formula; symmetry; system; theory; remark; result
substrate-free ZrO2 film 12 cation layers thick, cut parallel to the (001) plane of the monoclinic P21/c crystal; -; clean slab; PBEsol on r²SCAN+rVV10 geometries; not checked against measurements; "γ_surf (mean of both faces) 1.55 J m⁻²; energy above the bulk monoclinic (P21/c) polymorph 216.4 meV per cation; magnitude of the vacuum-level step across the film 0.00 eV"
CuAl; C2/m; (201) surface, outer planes as cut: Cu2/Cu/AlCu/Al at depths of 0.0/0.1/0.7/0.8 Å, axes: 12.1 × 4.1 × 6.9 Å; RPBE//rev-vdW-DF2; not checked against measurements; γ_surf (at mid-range chemical potentials) 1.57 J m⁻²